Computed values

Formula & Symmetry & System & experimental value & Functional & Result \\
\hline
B2O3 & P32 & - & B2O3 (amorphous, vitreous): density = 1.8766 g/cm³ (273 K); B2O3 (phase not stated): cohesive energy = 748.81 kcal/mol (single crystal, 0 K) & r2SCAN+rVV10 & density 1.95 g/cm^3; ΔE vs. competing phases 48 meV atom⁻¹; cohesive energy (E$_{coh}$) 6.76 eV/atom \\
NaLi$_2$Sb & #119 & - & - & r²SCAN & formation energy per atom -0.67 eV/atom \\
NbSeS$_2$ & #2 & - & - & r2SCAN+rVV10, averaged at 300 K & ⟨m$_h$*⟩ 1.10 m_e \\
ordered TeI$_{0.5}$Br$_{0.5}$ & #12 & - & - & HSE06+D3 & formation energy per atom -0.13 eV/atom \\
PbZnTi2O6 & R3 & - & - & r²SCAN & magnetic moment 0.00 μB per atom \\
SrPoO$_3$ & #161 & - & - & a calculation of effective masses (r2SCAN on HSE06's structure, without spin-orbit coupling) & r²SCAN mean hole effective mass m$_h$* 0.35 m_e; electron DOS mass 3.83 m_e; electron effective mass in the lightest direction 0.61 m_e; electron effective mass in the heaviest direction 0.90 m_e; interband spacing to the next-higher band at the electron band edge 0.15 eV; hole DOS mass 0.34 m_e \\
BaMg$_2$P$_2$ & #164 & temperature: 600, doping: 21 & - & r²SCAN & electron transport effective mass at 600 K and a carrier density of 10²¹ cm⁻³ 0.54 m_e; N$_v$*K* at 600 K for an electron density of 10²¹ cm⁻³ 4.1; best-axis power factor S²σ at optimal electron doping at 600 K for a relaxation time of 10 fs 56.9 μW/(cm K²); hole transport effective mass at 600 K and a carrier density of 10²¹ cm⁻³ 0.88 m_e; hole complexity factor at 600 K and p = 10²¹ cm⁻³ 4.4; maximum p-type power factor along the best axis at 600 K (τ = 10 fs) 51.2 μW/(cm K²) \\
NiCr2Se2S2 & C2/m & - & - & r²SCAN & maximum local moment m$_{max}$ 2.70 μ_B; μ_0M_s 0.00 T; energy gain of the FM state over the most stable alternative spin configuration -43.7 meV per magnetic atom \\